DFT results

* Sn2In3 (#69), +2.4% isotropic strain within the (001) plane: GGA-PBEsol longest distance from Sn to its first shell of neighbours 3.433 Å, strain normal to the (001) plane -3.708 %
* ordered Sn0.3Ge0.4Si0.3 (#8), +3% isotropic strain within the (11-20) plane: r2SCAN meta-GGA longest distance from Sn to its first shell of neighbours 2.721 Å, strain normal to the (11-20) plane -1.624 %
* Sn3Cu2Ag10Sb (#6), uniaxial strain ε = +1.6% along [010]: r2SCAN meta-GGA longest distance from Sn to its first shell of neighbours 3.057 Å, mean transverse strain -0.636 %
* Sn2Fe (#69), uniaxial strain ε = -1% along [001]: GGA-PBE longest distance from Sn to its first shell of neighbours 3.489 Å, mean transverse strain 0.203 %
* SnHf3O8 (#38), +3.6% isotropic strain within the (001) plane: DFT-LDA longest distance from Sn to its first shell of neighbours 2.108 Å, strain normal to the (001) plane -1.471 %
* ordered Si0.5Sn0.5 (#51): GGA-PBE longest distance from Sn to its first shell of neighbours 2.796 Å
* Ag3Zn3CdSn (Pmm2), +0.8% biaxial strain in the (100) plane: GGA-PBEsol longest distance from Sn to its first shell of neighbours 3.349 Å, strain normal to the (100) plane -1.306 %
* MnP-type SnPd: GGA-PBEsol longest distance from Sn to its first shell of neighbours 2.801 Å
* Sn3TiS8 (#6), +0.8% isotropic strain within the (001) plane: PBE+D3(BJ) longest distance from Sn to its first shell of neighbours 2.668 Å, strain normal to the (001) plane -0.678 %
* Ni3Sn2Sb2 (C2/m), +2% biaxial strain in the (001) plane: GGA-PBE longest distance from Sn to its first shell of neighbours 3.004 Å, strain normal to the (001) plane -1.802 %
* Sn8AuCo (#21), uniaxial strain ε = -1% along [100]: GGA-PBEsol longest distance from Sn to its first shell of neighbours 3.210 Å, mean transverse strain 0.295 %
* Sn2Cu5Ag (#6), +1% isotropic strain within the (001) plane: DFT-LDA longest distance from Sn to its first shell of neighbours 2.946 Å, strain normal to the (001) plane -1.314 %
* SnSi2GeO8 (P1): r2SCAN meta-GGA longest distance from Sn to its first shell of neighbours 1.954 Å
* ordered Sn0.0625Ge0.3125Si0.625 (#1): GGA-PBEsol longest distance from Sn to its first shell of neighbours 2.571 Å
* SnAgCa2 (#38), uniaxial strain ε = -0.8% along [001]: GGA-PBEsol longest distance from Sn to its first shell of neighbours 3.239 Å, mean transverse strain 0.347 %
* ordered Sn0.125Si0.375Ge0.5 (#25), +2% isotropic strain within the (001) plane: GGA-PBE longest distance from Sn to its first shell of neighbours 2.665 Å, strain normal to the (001) plane -1.515 %
* Sn2Cd3Pt3 (#6), uniaxial strain ε = +2% along [001]: GGA-PBEsol longest distance from Sn to its first shell of neighbours 2.952 Å, mean transverse strain -0.632 %
* Sn2In2Cu (#15), uniaxial strain ε = -1.5% along [010]: GGA-PBEsol longest distance from Sn to its first shell of neighbours 3.245 Å
* SnGeO3 (#12), +0.75% isotropic strain within the (001) plane: r2SCAN+D3(BJ) longest distance from Sn to its first shell of neighbours 2.139 Å
* SnCu4SiO8 (#10), -1.5% isotropic strain within the (001) plane: GGA-PBE longest distance from Sn to its first shell of neighbours 2.219 Å, strain normal to the (001) plane 1.188 %
* CdSnSbBi (Pmm2): rev-vdW-DF2 longest distance from Sn to its first shell of neighbours 3.635 Å
* PbTiCSn (#25), at 2 gigapascals: PBE+D3(BJ) longest distance from Sn to its first shell of neighbours 2.138 Å, change in volume -2.744 %
* ordered Sn0.5Si0.5O2 (#5), uniaxial strain ε = +0.8% along [010]: GGA-PBEsol longest distance from Sn to its first shell of neighbours 1.945 Å, mean transverse strain -0.281 %
* Sn5Si6 (C2/c), at 2 GPa: GGA-PBEsol longest distance from Sn to its first shell of neighbours 3.265 Å, change in volume -2.921 %
* SnSi7 (Amm2), -1% biaxial strain in the (001) plane: r2SCAN meta-GGA longest distance from Sn to its first shell of neighbours 2.524 Å, strain normal to the (001) plane 0.748 %
* Ga8SnGeO16 (P-1), -2% biaxial strain in the (010) plane: r2SCAN meta-GGA longest distance from Sn to its first shell of neighbours 2.068 Å, strain normal to the (010) plane 2.454 %
* ordered Sn0.5Ge0.5 (#44), uniaxial strain ε = +3.6% along [010]: r2SCAN meta-GGA longest distance from Sn to its first shell of neighbours 2.791 Å, mean transverse strain -0.840 %
* SnGeSSe (#26), uniaxial strain ε = +0.5% along [001]: rev-vdW-DF2 longest distance from Sn to its first shell of neighbours 2.855 Å, mean transverse strain -0.088 %
* Sn2Ag5Zr (#25), +1% isotropic strain within the (100) plane: r2SCAN meta-GGA longest distance from Sn to its first shell of neighbours 3.439 Å, strain normal to the (100) plane -0.858 %
* CuSn4AuBi4 (C2), +0.8% biaxial strain in the (001) plane: GGA-PBE longest distance from Sn to its first shell of neighbours 3.405 Å, strain normal to the (001) plane -0.694 %
* WSnSe4 (#10), at 2 gigapascals: rev-vdW-DF2 longest distance from Sn to its first shell of neighbours 2.793 Å, change in volume -4.711 %
* ordered Sn0.5625Si0.4375 (#35), -1.6% isotropic strain within the (001) plane: GGA-PBEsol longest distance from Sn to its first shell of neighbours 2.764 Å, strain normal to the (001) plane 1.472 %